- La2Ru3Ni (space group R-3m, rhombohedral): DFT (PBEsol) N(E) within ~0.4 eV of EF 0.945 states/eV per atom
- Hf2Nb2WC5 (space group R3m, rhombohedral), N dopant on a C site (next to 3 Hf and 3 W), sublattice concentration 1/20: r2SCAN meta-GGA N(E) within ~0.4 eV of EF 0.268 states/eV per atom
- Co2B (space group I4/mcm, tetragonal), P dopant on a B site, 12.5% P-doped: r2SCAN meta-GGA N(E) within ~0.4 eV of EF 0.700 states/eV per atom, spin polarization near the Fermi level -64.75 %, total magnetization of the cell 20.55 μ_B, largest atomic spin magnetic moment 1.468 μ_B
- RhPtNiAl3 (space group P4mm, tetragonal), Ge dopant on an Al site (next to 6 Al, 4 Pt and 4 Rh), sublattice concentration 1/12: r2SCAN meta-GGA N(E) within ~0.4 eV of EF 0.389 states/eV per atom
- Pt7NiSi8 (space group Pm, monoclinic): DFT (PBEsol) N(E) within ~0.4 eV of EF 0.260 states/eV per atom
- Nb6RhAu (space group Pm-3), Cd substituting for Au, 1 in 4: vdW-DF2 N(E) within ~0.4 eV of EF 1.028 states/eV per atom
- Sr3Cr2O8 (space group R-3m, rhombohedral), neutral O vacancy defect (2-fold site), 26-atom supercell: r2SCAN+rVV10 N(E) within ~0.4 eV of EF 0.381 states/eV per atom, spin polarization near the Fermi level 99.91 %, total magnetization of the cell 6 μ_B
- MgCu8In3 (space group Cm, monoclinic), Zn dopant on an In site (next to 12 Cu, 1 In and 3 Mg), sublattice concentration 1/9: optB88-vdW N(E) within ~0.4 eV of EF 0.359 states/eV per atom